Calculated properties

| crystal | symmetry | system | method | remark | average DOS within approximately ±0.2 eV of the Fermi level [states/eV per atom] |
|---|---|---|---|---|---|
| SnSi2CGe2 | Imm2 | (010) surface, 7.8 Å film | PBEsol+D3(BJ) | doubtful: the k-mesh, or the interpolation on it, may be too coarse | 0.320 |
| Ga2InAsSb2 | I-4m2 | (100) face, 5.5 Å film | PBE+D3 | - | 0.360 |